{"compound": "intermetallic LiY3Pd2Zn2", "space_group": "R-3m, no. 166", "method": "SevenNet-0 (machine-learned potential)", "V/N [Å3/atom]": 22}